Relaxed structures from a DFT study of Ni on Sn's site in Zn2SnO4 (P4122)

They can include metastable forms and reference structures, such as a clean host or a free molecule. Learned potentials proposed many of the starting structures, and made any amorphous part.

A periodic cell (NiO64Sn15Zn32, charge +2), relaxed in HSE06 with forces of up to 0.14 eV/Å left:
112
Lattice="6.133 6.133 -8.6148 6.133 -6.133 -8.6148 -6.133 6.133 -8.6148" pbc="T T T"
Zn 4.755 6.135 -23.717
O 4.53 3.2 -21.616
O 4.564 6.059 -21.619
Zn 6.134 4.763 -21.53
O 7.725 3.197 -21.446
Zn 4.579 7.659 -20.481
O 2.938 4.575 -19.478
Sn 7.583 3.072 -19.396
O 6.22 4.567 -19.45
O 6.191 1.576 -19.271
O 9.068 1.592 -19.285
O 2.938 7.737 -19.292
O 2.926 1.62 -19.103
Zn 4.596 4.593 -18.336
O 7.652 0.122 -17.266
O 1.556 2.916 -17.285
O 7.743 2.972 -17.328
O 1.557 6.182 -17.292
O 1.593 9.012 -17.326
O 10.744 0.122 -17.196
Sn 9.198 1.443 -17.231
Zn 6.211 1.61 -17.199
Ni 3.065 1.742 -17.231
O 4.574 2.915 -17.177
O 4.573 6.182 -17.17
Sn 3.065 7.513 -17.231
Zn 1.534 4.593 -16.126
Zn 1.573 10.348 -15.93
O 3.203 1.62 -15.359
O -0.061 1.576 -15.191
O 6.005 1.561 -15.177
O 9.328 1.591 -15.176
O 3.193 7.736 -15.17
O 5.994 -1.505 -15.08
Sn -1.453 3.072 -15.065
Sn 4.66 3.11 -15.111
Zn 4.761 6.15 -15.062
Zn -1.388 6.15 -15.071
O -0.066 7.723 -15.12
Sn -1.464 9.192 -15.063
O 9.327 -1.58 -14.99
O -0.09 4.567 -15.012
O 3.192 4.574 -14.983
O 6.057 4.561 -15.047
O -0.074 10.684 -15.025
O 3.22 -1.59 -14.931
Zn 4.705 0.07 -14.924
Zn 7.671 1.549 -14.012
Zn 1.559 1.562 -14.046
Zn 1.551 7.659 -13.98
O 4.578 -2.926 -12.997
O -1.595 3.197 -13.015
O 4.539 3.194 -13.046
O 4.578 6.056 -12.959
Sn 3.073 -1.449 -12.879
Zn 6.134 -1.409 -12.906
Sn 9.195 -1.431 -12.931
O 1.591 -0.062 -12.902
O 4.555 -0.061 -12.934
O 7.685 -0.077 -12.888
Sn 3.068 4.702 -12.916
Zn 6.129 4.724 -12.941
Zn -0.004 4.763 -12.931
O -1.593 6.072 -12.945
O 7.724 -2.939 -12.801
O 1.6 3.2 -12.846
O 7.685 3.207 -12.849
O 1.566 6.059 -12.843
Zn 4.569 1.582 -11.826
Zn -1.562 7.695 -11.801
O -3.222 4.543 -10.916
O 2.936 4.553 -10.857
O 2.927 -1.577 -10.847
O 6.205 -1.571 -10.8
Zn 1.385 0.017 -10.776
Zn 7.502 0.017 -10.785
Sn 1.462 3.059 -10.784
Sn 7.565 3.068 -10.777
O 0.071 4.551 -10.822
O 6.269 4.628 -10.767
O 6.258 -4.572 -10.67
Sn 7.602 -3.022 -10.736
O 0.064 1.59 -10.727
O 2.931 1.587 -10.677
O 6.2 1.591 -10.722
Zn 1.376 6.134 -10.745
Zn -1.576 4.213 -9.917
Zn 4.569 -1.506 -9.684
Zn 4.596 4.597 -9.682
O 1.574 0.098 -8.676
O 1.58 2.951 -8.718
O -2.416 5.885 -8.675
Zn 6.052 -4.523 -8.648
O 4.556 0.098 -8.556
Zn 0.004 1.38 -8.618
Zn 6.126 1.381 -8.614
Sn 3.065 1.467 -8.617
O -3.721 5.886 -8.557
O 4.52 -3.161 -8.519
O -1.595 2.878 -8.521
O 4.55 2.951 -8.514
Zn 1.534 4.597 -7.55
Zn 1.561 -1.506 -7.548
O 3.199 1.587 -6.556
O -0.07 1.591 -6.51
Sn -1.435 3.068 -6.454
O 3.202 -1.577 -6.385
Zn 1.561 1.582 -5.407
Sn 3.057 -1.449 -4.354
O 1.575 -0.061 -4.298
Zn -1.541 1.549 -3.22
Zn 1.425 0.07 -2.308

A periodic cell (NiO64Sn15Zn32, charge +1, net moment 5 μB), relaxed in HSE06 with forces of up to 0.11 eV/Å left:
112
Lattice="6.133 6.133 -8.6148 6.133 -6.133 -8.6148 -6.133 6.133 -8.6148" pbc="T T T"
Zn 4.746 6.124 -23.7
O 4.532 3.187 -21.622
O 4.559 6.052 -21.596
Zn 6.128 4.748 -21.525
O 7.724 3.189 -21.444
Zn 4.579 7.67 -20.463
O 2.943 4.54 -19.472
Sn 7.571 3.052 -19.385
O 6.21 4.547 -19.433
O 6.188 1.55 -19.313
O 9.065 1.579 -19.292
O 2.929 7.738 -19.287
O 2.902 1.527 -19.212
Zn 4.584 4.562 -18.301
O 4.495 0.119 -17.361
O 7.685 0.084 -17.28
O 1.601 2.904 -17.301
O 7.72 2.928 -17.324
O 1.569 6.207 -17.285
O 1.597 9.077 -17.318
O 10.72 0.087 -17.184
Sn 9.2 1.432 -17.233
Zn 6.15 1.468 -17.21
Ni 3.059 1.563 -17.244
O 4.538 2.881 -17.165
O 4.562 6.201 -17.18
Sn 3.068 7.563 -17.231
O 1.687 0.124 -17.097
Zn 1.548 4.567 -16.163
Zn 1.562 10.603 -16.064
O 3.226 1.523 -15.253
O -0.05 1.554 -15.159
O 9.338 1.579 -15.173
O 3.203 7.735 -15.176
O 6.015 -1.516 -15.059
O 6.041 1.565 -15.14
Sn -1.438 3.055 -15.076
Sn 4.654 3.063 -15.118
O 6.041 4.544 -15.058
Zn -1.387 6.128 -15.082
Zn 4.757 6.138 -15.078
O -0.073 7.703 -15.125
Sn -1.452 9.185 -15.068
O 3.224 -1.557 -14.978
O 9.329 -1.595 -14.98
O 3.19 4.539 -14.992
O -0.078 4.551 -15.028
O -0.077 10.683 -15.015
Zn 4.717 0.064 -14.939
Zn 1.59 1.539 -14.03
Zn 7.682 1.545 -14.001
Zn 1.554 7.669 -13.999
O 4.56 -2.931 -13.017
O -1.592 3.189 -13.019
O 4.548 3.189 -13.041
Zn 6.128 4.709 -12.958
O 4.573 6.049 -12.979
O -1.583 6.051 -12.966
Sn 3.069 -1.456 -12.898
Zn 6.137 -1.418 -12.897
Sn 9.195 -1.445 -12.919
O 1.582 -0.083 -12.883
O 4.562 -0.083 -12.923
O 7.696 -0.082 -12.87
Zn 0.006 4.748 -12.938
Sn 3.072 4.686 -12.931
O 1.577 6.051 -12.869
O 7.716 -2.941 -12.809
O 1.6 3.186 -12.842
O 7.707 3.204 -12.831
Zn 4.578 1.571 -11.829
Zn -1.584 7.671 -11.82
Zn 4.584 7.675 -11.848
O 2.927 -1.601 -10.852
O 2.938 4.537 -10.87
O -3.224 4.583 -10.868
O 6.219 -1.583 -10.796
Zn 1.386 -0.007 -10.766
Zn 7.508 0.01 -10.772
Sn 1.452 3.05 -10.781
Sn 7.573 3.083 -10.765
O 0.079 4.548 -10.837
O 6.25 4.62 -10.789
Zn 1.389 6.122 -10.764
O 6.225 -4.569 -10.699
Sn 7.604 -3.063 -10.734
O 0.073 1.567 -10.723
O 2.933 1.577 -10.675
O 6.207 1.596 -10.711
Zn -1.557 4.48 -9.777
Zn 4.578 -1.543 -9.687
Zn 4.588 4.586 -9.689
O 1.575 0.077 -8.668
O 1.582 2.936 -8.716
Zn 6.117 -4.653 -8.634
O 4.559 0.079 -8.565
Zn 0.004 1.382 -8.624
Sn 3.066 1.449 -8.617
Zn 6.129 1.385 -8.61
O 4.545 -3.201 -8.524
O -1.595 2.942 -8.531
O 4.551 2.937 -8.518
Zn 1.552 -1.546 -7.547
Zn 1.544 4.585 -7.545
O 3.201 1.579 -6.559
O -0.074 1.592 -6.524
Sn -1.439 3.078 -6.468
O 3.204 -1.6 -6.382
Zn 1.556 1.571 -5.407
Sn 3.064 -1.456 -4.335
O 1.569 -0.084 -4.317
Zn 1.411 0.065 -2.307

A periodic cell (NiO64Sn15Zn32, charge +1, net moment 1 μB), relaxed in HSE06 with forces of up to 0.19 eV/Å left:
112
Lattice="6.133 6.133 -8.6148 6.133 -6.133 -8.6148 -6.133 6.133 -8.6148" pbc="T T T"
Zn 4.736 6.125 -23.701
O 4.545 3.185 -21.617
O 4.562 6.054 -21.593
Sn 3.07 4.684 -21.538
Zn 6.136 4.749 -21.529
O 7.728 3.203 -21.448
Zn 4.575 7.678 -20.456
O 2.946 4.54 -19.475
Sn 7.586 3.062 -19.389
O 6.211 4.551 -19.426
O 6.223 1.567 -19.336
O 9.079 1.583 -19.288
Sn 1.502 3.054 -19.336
O 2.92 7.736 -19.291
O 2.946 1.522 -19.112
Zn 4.573 4.576 -18.32
O 7.687 0.069 -17.283
Zn 6.085 1.376 -17.258
O 1.678 2.836 -17.273
O 7.704 2.918 -17.329
O 1.579 6.202 -17.281
O 1.591 9.082 -17.315
O 10.723 0.096 -17.189
O 1.785 0.198 -17.153
O 4.405 0.207 -17.192
Sn 9.184 1.43 -17.228
Ni 3.085 1.538 -17.215
O 4.419 2.841 -17.191
O 4.561 6.202 -17.191
Zn 0 7.511 -17.226
Sn 3.073 7.575 -17.235
Zn 7.684 4.579 -16.172
Zn 1.569 4.57 -16.144
Zn 1.581 10.612 -16.059
O 3.17 1.569 -15.335
O -0.064 1.558 -15.175
O 6.034 1.566 -15.156
O 9.328 1.579 -15.171
O 3.21 7.72 -15.174
Zn 4.7 0.006 -15.112
Sn 4.652 3.045 -15.125
Sn -1.453 3.06 -15.074
O 6.03 4.53 -15.078
Zn -1.383 6.131 -15.08
Zn 4.752 6.129 -15.082
O -0.067 7.704 -15.124
Sn -1.443 9.188 -15.069
O 3.212 -1.597 -14.968
O 9.339 -1.593 -14.982
O -0.076 4.544 -15.034
O 3.2 4.543 -14.988
O -0.071 10.693 -15.032
Zn 1.556 1.549 -14.037
Zn 7.655 1.541 -14.009
Zn 1.561 7.675 -13.995
O 4.535 3.176 -13.055
O 4.573 -2.932 -13.009
O 4.561 -0.069 -12.995
O -1.591 3.194 -13.017
Zn 6.129 4.711 -12.956
O 4.575 6.041 -12.973
O -1.585 6.059 -12.959
Sn 3.078 -1.444 -12.911
Zn 6.134 -1.405 -12.917
O 1.583 -0.071 -12.895
O 7.7 -0.088 -12.87
Sn 3.069 4.68 -12.928
Zn -0.001 4.752 -12.92
O 1.578 6.048 -12.875
O 7.747 -2.967 -12.788
O 1.583 3.189 -12.843
O 7.702 3.209 -12.829
Zn 4.571 1.549 -11.85
Zn -1.549 7.67 -11.798
O 2.938 -1.584 -10.86
O 2.932 4.54 -10.868
O -3.236 4.59 -10.855
O 6.242 -1.604 -10.782
Zn 1.388 0.002 -10.772
Zn 7.509 0.008 -10.772
Sn 1.43 3.067 -10.774
Sn 7.562 3.077 -10.762
O 0.055 4.566 -10.805
O 6.238 4.609 -10.788
Zn 1.392 6.123 -10.773
O 6.245 -4.57 -10.689
O 0.071 1.568 -10.723
O 2.927 1.586 -10.682
O 6.2 1.585 -10.717
Zn 4.584 -1.543 -9.692
Zn -1.591 4.644 -9.683
Zn 4.58 4.583 -9.689
O 1.578 0.075 -8.671
O 1.584 2.929 -8.715
Zn 6.105 -4.642 -8.637
O 4.562 0.075 -8.566
Zn 0.003 1.385 -8.625
Sn 3.069 1.446 -8.624
O 4.55 -3.203 -8.526
O 4.553 2.935 -8.519
O -1.599 2.96 -8.527
Zn 1.55 4.571 -7.543
O 3.207 1.579 -6.561
O -0.069 1.57 -6.521
Sn -1.429 3.064 -6.464
O 3.199 -1.592 -6.375
O -0.086 4.575 -6.43
Zn 1.562 1.562 -5.409
Sn 3.067 -1.452 -4.321
O 1.572 -0.076 -4.289
Zn -1.537 1.542 -3.23
Zn 1.42 0.045 -2.262

A periodic cell (NiO64Sn15Zn32), relaxed in HSE06 with forces of up to 0.15 eV/Å left:
112
Lattice="6.133 6.133 -8.6148 6.133 -6.133 -8.6148 -6.133 6.133 -8.6148" pbc="T T T"
Zn 4.737 6.126 -23.693
O 4.553 3.193 -21.625
O 4.559 6.051 -21.586
Sn 3.068 4.679 -21.535
Zn 6.141 4.751 -21.541
O 7.729 3.203 -21.445
Zn 4.574 7.685 -20.464
O 2.941 4.543 -19.475
Sn 7.589 3.067 -19.386
O 6.211 4.554 -19.427
O 6.226 1.568 -19.343
O 9.08 1.587 -19.292
O 2.922 7.714 -19.293
O 2.977 1.557 -19.13
Zn 4.568 4.554 -18.307
O 7.689 0.078 -17.286
Zn 6.073 1.384 -17.266
O 1.689 2.849 -17.282
O 7.715 2.929 -17.33
O 1.577 6.202 -17.274
O 1.592 9.086 -17.321
O 10.71 0.079 -17.178
O 1.723 0.195 -17.245
O 4.411 0.193 -17.219
Zn 0.06 1.384 -17.199
Sn 9.199 1.435 -17.233
Ni 3.069 1.503 -17.232
O 4.447 2.851 -17.182
O 4.557 6.202 -17.189
Zn 0.004 7.518 -17.226
Sn 3.066 7.582 -17.233
Zn 1.566 4.554 -16.157
Zn 7.676 4.576 -16.164
O 3.156 1.558 -15.333
O 6.029 1.564 -15.155
O 9.32 1.587 -15.173
O 3.212 7.714 -15.171
Zn 4.678 0.009 -15.131
O -0.093 1.568 -15.121
Sn 4.645 3.039 -15.13
Sn -1.456 3.068 -15.077
O 6.029 4.532 -15.063
Zn -1.385 6.135 -15.074
Zn 4.753 6.127 -15.081
O -0.069 7.703 -15.125
Sn -1.43 9.201 -15.074
O 3.211 -1.594 -14.979
O 9.333 -1.594 -14.981
O 3.193 4.542 -14.988
O -0.077 4.554 -15.037
O -0.058 10.702 -15.044
Zn 1.559 1.547 -14.053
Zn 7.65 1.543 -14.017
Zn 1.561 7.685 -14
O 4.525 3.174 -13.056
O 4.569 -2.931 -13.013
O 4.559 -0.07 -12.993
O -1.595 3.203 -13.019
O 4.567 6.043 -12.972
O -1.583 6.065 -12.958
Sn 3.075 -1.443 -12.922
Zn 6.132 -1.401 -12.919
O 1.584 -0.069 -12.892
O 7.7 -0.089 -12.878
Sn 3.065 4.679 -12.927
Zn 6.134 4.731 -12.93
Zn -0.007 4.751 -12.923
O 1.575 6.051 -12.878
O 7.741 -2.959 -12.794
O 1.58 3.193 -12.84
O 7.698 3.203 -12.835
Zn 4.57 1.548 -11.853
Zn -1.559 7.681 -11.796
O 2.941 -1.582 -10.864
O -3.21 4.537 -10.872
O 2.934 4.539 -10.867
O 6.238 -1.601 -10.786
Zn 1.386 0.001 -10.776
Zn 7.514 -0.005 -10.769
Sn 1.431 3.071 -10.777
Sn 7.566 3.061 -10.768
O 0.058 4.569 -10.806
O 6.226 4.578 -10.798
Zn 1.396 6.126 -10.771
O 6.238 -4.569 -10.694
Sn 7.622 -3.093 -10.719
O 0.071 1.571 -10.724
O 2.924 1.587 -10.677
O 6.199 1.569 -10.72
Zn 4.59 -1.558 -9.685
Zn -1.6 4.641 -9.685
Zn 4.586 4.581 -9.688
O 1.573 0.076 -8.669
O 1.585 2.929 -8.716
O 4.561 0.075 -8.566
Zn -0.003 1.385 -8.623
Sn 3.068 1.443 -8.616
O 4.551 -3.204 -8.519
O 4.55 2.929 -8.52
O -1.591 2.952 -8.527
Zn -4.532 4.642 -7.549
Zn 1.549 4.581 -7.546
O 3.209 1.586 -6.556
O -0.066 1.569 -6.514
Sn -1.433 3.063 -6.465
O 3.192 -1.582 -6.371
O -0.091 4.578 -6.436
Zn 1.563 1.548 -5.381
Sn 3.06 -1.443 -4.314
O 1.575 -0.071 -4.242
Zn -1.516 1.542 -3.217
Zn 1.457 0.01 -2.105

A periodic cell (NiO64Sn15Zn32, charge -1, net moment 3 μB), relaxed in HSE06:
112
Lattice="6.133 6.133 -8.6148 6.133 -6.133 -8.6148 -6.133 6.133 -8.6148" pbc="T T T"
Zn 4.748 6.135 -23.697
O 4.551 3.201 -21.633
O 4.558 6.058 -21.592
Zn 6.134 4.749 -21.54
O 7.721 3.203 -21.443
Zn 4.576 7.686 -20.467
O 2.942 4.56 -19.481
Sn 7.577 3.067 -19.382
O 6.209 4.561 -19.432
O 2.931 1.558 -19.271
O 6.212 1.574 -19.349
O 9.069 1.586 -19.292
O 2.928 7.717 -19.293
Zn 4.571 4.54 -18.286
O 1.644 0.116 -17.266
O 7.694 0.088 -17.285
Zn 6.053 1.392 -17.26
O 1.62 2.91 -17.308
O 7.721 2.938 -17.329
O 1.574 6.21 -17.277
O 1.586 9.072 -17.327
O 4.488 0.115 -17.199
O 10.704 0.087 -17.18
Zn 0.079 1.392 -17.205
Ni 3.066 1.442 -17.233
Sn 9.199 1.447 -17.232
O 4.512 2.91 -17.157
O 4.557 6.21 -17.187
Zn 0.003 7.52 -17.232
Sn 3.066 7.58 -17.233
Zn 1.561 4.54 -16.179
Zn 7.666 4.573 -16.153
O 3.201 1.558 -15.194
O 9.329 1.586 -15.172
O 3.204 7.717 -15.172
Zn 4.667 0.017 -15.137
O -0.08 1.574 -15.115
O 6.047 1.567 -15.142
Sn 4.641 3.036 -15.121
Sn -1.445 3.066 -15.084
Zn -1.383 6.135 -15.077
Zn 4.746 6.12 -15.083
O -0.073 7.709 -15.128
Sn -1.438 9.204 -15.077
O 3.196 -1.601 -14.977
O 6.043 -1.561 -15.035
O 9.331 -1.585 -14.987
O 6.033 4.539 -15.038
O -0.077 4.56 -15.033
O 3.19 4.56 -14.984
O -0.069 10.696 -15.036
Zn 1.592 1.547 -14.046
Zn 7.657 1.549 -14.019
Zn 1.557 7.686 -13.999
O 4.551 -2.937 -13.014
O 4.562 -0.08 -12.967
O -1.589 3.203 -13.022
O 4.54 3.199 -13.032
O -1.578 6.059 -12.974
O 4.557 6.059 -12.972
Sn 3.073 -1.443 -12.921
Zn 6.135 -1.388 -12.923
Sn 9.197 -1.447 -12.922
O 1.577 -0.074 -12.876
O 7.708 -0.074 -12.878
Zn -0.002 4.749 -12.924
Sn 3.068 4.686 -12.928
Zn 6.129 4.745 -12.927
O 1.574 6.058 -12.873
O 7.725 -2.934 -12.818
O 1.581 3.201 -12.832
O 7.713 3.196 -12.836
Zn 4.578 1.556 -11.865
Zn -1.593 7.681 -11.804
O 2.936 -1.584 -10.862
O -3.197 4.532 -10.873
O 2.934 4.548 -10.863
O 6.232 -1.594 -10.812
Zn 1.382 0.002 -10.774
Zn 7.518 -0.012 -10.767
Sn 1.438 3.072 -10.773
Sn 7.572 3.067 -10.775
O 0.068 4.562 -10.814
O 6.222 4.571 -10.815
Zn 1.384 6.135 -10.768
O 6.218 -4.566 -10.709
Sn 7.624 -3.097 -10.729
O 0.072 1.576 -10.722
O 2.928 1.589 -10.677
O 6.205 1.572 -10.724
Zn 4.6 -1.56 -9.698
Zn -1.575 4.633 -9.675
Zn 4.594 4.596 -9.694
O 1.573 0.078 -8.664
O 1.584 2.936 -8.711
O 4.559 0.078 -8.571
Zn -0.004 1.387 -8.618
Sn 3.066 1.446 -8.618
O 4.544 -3.195 -8.521
O -1.587 2.939 -8.523
O 4.548 2.936 -8.524
Zn -4.56 4.633 -7.56
Zn 1.538 4.596 -7.541
O 3.204 1.589 -6.558
O -0.073 1.572 -6.511
Sn -1.44 3.067 -6.46
O 3.196 -1.584 -6.373
Zn 1.554 1.556 -5.37
Sn 3.059 -1.443 -4.314
O 1.57 -0.081 -4.268
Zn -1.525 1.549 -3.216
Zn 1.465 0.017 -2.099

A periodic cell (NiO64Sn15Zn32, charge -1, net moment 1 μB), relaxed in HSE06 with forces of up to 0.14 eV/Å left:
112
Lattice="6.133 6.133 -8.6148 6.133 -6.133 -8.6148 -6.133 6.133 -8.6148" pbc="T T T"
Zn 4.751 6.137 -23.698
O 4.56 3.211 -21.647
O 4.559 6.058 -21.594
Zn 6.134 4.747 -21.54
O 7.72 3.2 -21.441
Zn 4.575 7.686 -20.465
O 2.942 4.557 -19.487
O 6.211 1.572 -19.352
Sn 7.573 3.065 -19.382
O 6.2 4.553 -19.42
O 2.931 1.563 -19.337
O 9.069 1.587 -19.291
O 2.928 7.717 -19.292
Zn 4.557 4.521 -18.282
O 7.686 0.089 -17.283
O 1.702 0.16 -17.273
Zn 6.041 1.387 -17.261
O 1.674 2.857 -17.307
O 7.715 2.932 -17.328
O 1.577 6.202 -17.276
O 1.592 9.079 -17.327
O 10.712 0.09 -17.182
O 4.431 0.159 -17.192
Zn 0.091 1.387 -17.204
Sn 9.198 1.441 -17.233
Ni 3.066 1.471 -17.232
O 4.457 2.856 -17.158
O 4.555 6.201 -17.189
Zn 0.007 7.518 -17.234
Sn 3.067 7.579 -17.232
Zn 1.575 4.522 -16.183
Zn 7.662 4.569 -16.154
O 9.329 1.587 -15.175
O 3.204 7.717 -15.172
Zn 4.642 0.029 -15.125
O -0.079 1.573 -15.113
O 3.2 1.563 -15.128
O 6.044 1.565 -15.141
Sn 4.629 3.024 -15.104
Sn -1.441 3.066 -15.082
O 6.021 4.527 -15.052
Zn -1.377 6.132 -15.084
Zn 4.744 6.117 -15.083
O -0.069 7.71 -15.134
Sn -1.429 9.211 -15.089
O -0.057 10.703 -15.052
O 3.196 -1.602 -14.964
O 6.03 -1.551 -15.044
O 9.335 -1.58 -14.995
O -0.068 4.554 -15.045
O 3.19 4.557 -14.978
Zn 7.654 1.549 -14.021
Zn 1.586 1.55 -14.025
Zn 1.556 7.686 -13.999
O 4.551 -2.936 -13.014
O -1.588 3.2 -13.023
O 4.547 3.208 -13.013
O -1.571 6.053 -12.988
O 4.556 6.059 -12.971
Sn 3.068 -1.444 -12.908
Zn 6.137 -1.389 -12.921
Sn 9.199 -1.446 -12.929
O 1.569 -0.079 -12.862
O 4.564 -0.088 -12.948
O 7.709 -0.074 -12.879
Zn -0.002 4.747 -12.925
Sn 3.066 4.687 -12.921
Zn 6.128 4.743 -12.929
O 1.572 6.058 -12.871
O 7.718 -2.925 -12.838
O 1.572 3.211 -12.817
O 7.713 3.197 -12.836
Zn 4.573 1.557 -11.857
Zn -1.587 7.683 -11.825
O 2.934 -1.589 -10.851
O -3.196 4.532 -10.886
O 2.929 4.553 -10.855
O 6.244 -1.605 -10.799
Zn 1.375 -0.001 -10.766
Zn 7.521 -0.016 -10.767
Sn 1.428 3.077 -10.761
Sn 7.571 3.068 -10.773
O 0.057 4.57 -10.799
O 6.234 4.583 -10.805
Zn 1.381 6.137 -10.767
O 6.221 -4.568 -10.709
Sn 7.635 -3.108 -10.746
O 0.068 1.576 -10.716
O 2.921 1.593 -10.673
O 6.207 1.571 -10.722
Zn 4.603 -1.564 -9.696
Zn 4.597 4.598 -9.697
Zn -1.599 4.656 -9.668
O 1.571 0.078 -8.66
O 1.582 2.936 -8.704
O 4.56 0.077 -8.575
Zn -0.008 1.385 -8.616
Sn 3.066 1.446 -8.618
O 4.549 -3.201 -8.521
O -1.593 2.947 -8.524
O 4.55 2.936 -8.531
Zn -4.535 4.656 -7.568
Zn 1.535 4.598 -7.538
O 3.211 1.592 -6.562
O -0.075 1.57 -6.513
Sn -1.44 3.067 -6.464
O 3.197 -1.589 -6.384
Zn 1.56 1.557 -5.379
Sn 3.064 -1.444 -4.327
O 1.568 -0.088 -4.287
Zn -1.522 1.549 -3.215
Zn 1.49 0.03 -2.111

A periodic cell (NiO64Sn15Zn32, charge +2), relaxed in DD-RSH-CAM with forces of up to 0.15 eV/Å left:
112
Lattice="6.133 6.133 -8.6148 6.133 -6.133 -8.6148 -6.133 6.133 -8.6148" pbc="T T T"
Zn 4.74 6.134 -23.713
O 4.533 3.203 -21.629
O 4.551 6.044 -21.612
Zn 6.13 4.75 -21.529
O 7.73 3.199 -21.432
Zn 4.581 7.661 -20.476
O 2.939 4.569 -19.497
Sn 7.595 3.072 -19.395
O 6.23 4.552 -19.434
O 6.213 1.586 -19.263
O 9.075 1.6 -19.272
O 2.927 7.738 -19.282
O 2.963 1.625 -19.096
Zn 4.579 4.607 -18.344
O 7.663 0.132 -17.266
O 1.677 2.868 -17.284
O 7.736 2.958 -17.336
O 1.575 6.209 -17.282
O 1.603 9.049 -17.337
O 10.732 0.132 -17.196
Sn 9.198 1.444 -17.231
Zn 6.208 1.601 -17.202
Ni 3.064 1.664 -17.231
O 4.452 2.867 -17.178
O 4.555 6.209 -17.18
Sn 3.065 7.553 -17.231
Zn 1.55 4.608 -16.117
Zn 1.581 10.449 -15.968
O 3.167 1.626 -15.367
O -0.083 1.586 -15.198
O 5.966 1.554 -15.199
O 9.321 1.6 -15.189
O 3.203 7.738 -15.18
O 5.986 -1.525 -15.073
Sn -1.465 3.071 -15.067
Sn 4.624 3.082 -15.107
O 6.019 4.528 -15.067
Zn -1.394 6.148 -15.075
Zn 4.747 6.139 -15.07
O -0.082 7.726 -15.122
Sn -1.461 9.196 -15.067
O 9.331 -1.588 -14.982
Zn 4.643 0.035 -14.995
O -0.1 4.553 -15.027
O 3.192 4.569 -14.965
O -0.086 10.685 -15.032
O 3.218 -1.608 -14.925
Zn 7.65 1.542 -14.017
Zn 1.533 1.554 -14.039
Zn 1.549 7.661 -13.986
O 4.521 3.183 -13.057
O 4.573 -2.925 -13.007
O 4.544 -0.083 -12.961
O -1.6 3.199 -13.031
O 4.57 6.038 -12.956
Sn 3.073 -1.461 -12.882
Zn 6.133 -1.408 -12.913
Sn 9.194 -1.444 -12.937
O 1.593 -0.085 -12.899
O 7.693 -0.096 -12.891
Zn 0 4.749 -12.932
Sn 3.07 4.688 -12.911
Zn 6.13 4.725 -12.934
O -1.596 6.048 -12.948
O 7.742 -2.949 -12.789
O 1.597 3.203 -12.833
O 7.689 3.208 -12.84
O 1.579 6.044 -12.849
Zn 4.571 1.559 -11.832
Zn -1.535 7.686 -11.808
O 2.929 -1.584 -10.856
O -3.221 4.526 -10.922
O 2.932 4.546 -10.866
O 6.244 -1.605 -10.78
Zn 1.391 0.015 -10.772
Zn 7.516 0.006 -10.777
Sn 1.458 3.062 -10.781
Sn 7.564 3.06 -10.782
O 0.083 4.552 -10.815
O 6.276 4.608 -10.773
Sn 7.638 -3.051 -10.739
O 0.079 1.593 -10.725
O 2.926 1.594 -10.667
O 6.213 1.583 -10.719
Zn 1.39 6.134 -10.749
O 6.297 -4.579 -10.648
Zn -1.584 4.316 -9.879
Zn 4.582 -1.509 -9.685
Zn 4.602 4.595 -9.683
O 1.582 0.108 -8.671
O 1.586 2.943 -8.729
Zn 6.055 -4.532 -8.645
O 4.548 0.108 -8.561
Zn 0.003 1.391 -8.619
Zn 6.126 1.391 -8.613
Sn 3.065 1.471 -8.616
O -3.763 6.098 -8.601
O -2.374 6.098 -8.631
O 4.527 -3.175 -8.512
O -1.606 2.916 -8.51
O 4.544 2.943 -8.504
Zn 1.548 -1.509 -7.548
Zn 1.527 4.595 -7.55
O 3.204 1.594 -6.566
O -0.083 1.583 -6.512
Sn -1.434 3.06 -6.45
O 3.201 -1.584 -6.376
Zn 1.56 1.56 -5.4
Sn 3.057 -1.461 -4.35
O 1.586 -0.083 -4.272
Zn -1.52 1.542 -3.215
Zn 1.487 0.035 -2.237
